{"compound": "Mg2Al2Te5", "space_group": "P-3m1", "method": "Boltzmann equation in r2SCAN+rVV10", "off-diagonal share of the lattice thermal conductivity at room temperature from r2SCAN Boltzmann transport [%]": 3.10, "maximum-to-minimum directional phonon thermal conductivity ratio at room temperature from vdW-corrected r²SCAN": 5.81, "minimum principal component of κ_ph(300 K) from the BTE at the r²SCAN level [W/mK]": 0.79, "mean relative phonon linewidth at room temperature (dispersion-corrected r2SCAN) [%]": 2.7, "average κ_L at room temperature (BTE, r2SCAN) [W/mK]": 3.34}
{"compound": "ternary skutterudite Ge3Ir2Se3", "space_group": "R-3", "method": "Boltzmann equation in r2SCAN", "off-diagonal share of the lattice thermal conductivity at room temperature from r2SCAN Boltzmann transport [%]": 2.00, "ratio of largest to smallest principal lattice thermal conductivity at room temperature from the phonon Boltzmann equation at the r²SCAN level": 1.06, "minimum principal component of κ_ph(300 K) from the BTE at the r²SCAN level [W/mK]": 9.37, "mean relative phonon linewidth at room temperature (BTE, r2SCAN) [%]": 0.40, "average κ_L at room temperature (BTE, r2SCAN) [W/mK]": 9.76}
{"compound": "Mg2ZnAs2", "space_group": "P3m1", "method": "Boltzmann equation in r2SCAN+rVV10", "off-diagonal share of the lattice thermal conductivity at room temperature from r2SCAN Boltzmann transport [%]": 9.99, "ratio of largest to smallest principal lattice thermal conductivity at room temperature from the phonon Boltzmann equation at the r²SCAN level": 1.66, "minimum principal component of κ_ph(300 K) from the BTE at the r²SCAN level [W/mK]": 1.43, "mean relative phonon linewidth at room temperature (BTE, r2SCAN) [%]": 3.56, "average κ_L at room temperature (BTE, r2SCAN) [W/mK]": 2.07}
{"compound": "CuGa5Te8", "space_group": "P-42m", "method": "Boltzmann equation in r2SCAN", "off-diagonal share of the lattice thermal conductivity at room temperature from r2SCAN Boltzmann transport [%]": 1.84, "ratio of largest to smallest principal lattice thermal conductivity at room temperature from the phonon Boltzmann equation at the r²SCAN level": 1.25, "minimum principal component of κ_ph(300 K) from the BTE at the r²SCAN level [W/mK]": 4.03, "mean relative phonon linewidth at room temperature (BTE, r2SCAN) [%]": 1.30, "orientationally averaged κ_lat at room temperature from r2SCAN [W/mK]": 4.71}